formula	case	functional	remark	result
α-cristobalite SiO2(101) surface with a single-silanol density of 4.9 nm⁻²	reaction O-WF5* + H2O2 → O-WF4(OOH)* + HF (co-reactant's ligand exchange; following O-H* + WF6 → O-WF5* + HF; the grafted W is bonded to one O of the surface), 1.63 nm² cell	transition-state theory on ωB97M-V//r²SCAN+rVV10	r2SCAN+rVV10 missed its lab check on barriers; a lower path may exist; the products lie above the transition state	log10 of the rate of crossing the barrier in s⁻¹ (from the gas at 1 Torr, per free site, 100 °C) -4.9; log10 of the rate of crossing the barrier in s⁻¹ (from the gas at 1 Torr, per free site, 200 °C) -4.0; log10 of the rate of crossing the barrier in s⁻¹ (from the gas at 1 Torr, per free site, 300 °C) -3.5; log10 of the rate of crossing the barrier in s⁻¹ (from the gas at 1 Torr, per free site, 400 °C) -3.0; log10 of the rate constant of crossing the barrier in s⁻¹ (from the adsorbed state, 100 °C) -1.7; log10 of the rate constant of crossing the barrier in s⁻¹ (from the adsorbed state, 200 °C) 0.9
gaseous B(OH)2	name: dihydroxoboron	ωB97M-V without VV10//ωB97X-D3(BJ)	not checked against measurements	mean static electronic polarizability 4.42 Å³
wurtzite Al0.67Sc0.33N doped with Be on 6.25% of cation sites and charge-compensated by vacancies on 2.08% of the N sites	stress-free, one quasi-random Al29Sc16Be3N47 cell, single domain	GGA-PBEsol	not checked against measurements	piezoelectric constant e33 2.77 C/m²; piezoelectric constant e31 -0.67 C/m²; piezoelectric constant e15 -0.24 C/m²; piezoelectric constant e31,f of a clamped film -2.57 C/m²
gas-phase reaction Al(N(CH3)2)I2 → AlHI2 + CH3NCH2	-	transition-state theory on PBE0-D3(BJ) with Lindemann falloff	the same calculation in ωB97M-V missed its lab check on main-group rates; the saddle lies below the separated products	log10 of the rate constant in s⁻¹ (300 °C, in 100 Pa of N2) -1.2
amorphous indium gallium zinc oxide with an atomic ratio of In:Ga:Zn = 3:1:2	O atom (bonded to 3 In and 1 Zn; 3.89 Å from the defect) at interstitial H (charge -1; as H on metal; nearest metals In at 1.7 Å, Zn at 2.4 Å, Zn at 2.4 Å, Zn at 2.5 Å and In at 2.8 Å)	HSE06 on r²SCAN geometries	such values missed their lab check; a learned potential made the glass; usually not the lowest form at this charge	quadrupole coupling C_Q of ¹⁷O 1.39 MHz
polar orthorhombic (Pca21) ZrO2 with Ti on 6.25% of the cation sites	(111) film at -1% biaxial strain, one quasi-random Zr30Ti2O64 cell, lowest unconstrained path found for polarization reversal in 32 formula units	r²SCAN	not checked against measurements	switching barrier 24.1 meV per formula unit
amorphous Al2O3 film surface with an areal OH density of 7.2/nm²	reaction C5H9O2* + H* → tBuCOOH at a full inhibitor layer of pivalic acid (bound by tBuCOOH + OH* → C5H9O2* + H2O; 3.6 per nm²), 1.11 nm² cell	transition-state theory on optB88-vdW//r²SCAN+rVV10	r2SCAN+rVV10 missed its lab check on layers' densities and losses; one patch of a glass that a learned potential made; the slab has a lower form	Arrhenius activation energy of the forward reaction (250 °C) 0.78 eV; log10 of the rate constant of the forward reaction in s⁻¹ (250 °C) 6.0; log10 of the reverse rate constant in s⁻¹ (250 °C) 8.8; Arrhenius activation energy of desorption of the gaseous product (250 °C) 1.24 eV; log10 of the rate constant of desorption of the gaseous product in s⁻¹ (250 °C) 6.3
Langmuir–Hinshelwood step cyclo[C(CHCH3)CHCH(O)CHCHCH](a) + O(a) → cyclo[C(CHCH2)CHCH(O)CHCHCH](a) + OH(a) over Mo(111)	-	RPBE//rev-vdW-DF2	not checked against measurements	reaction energy (each species adsorbed separately) 0.17 eV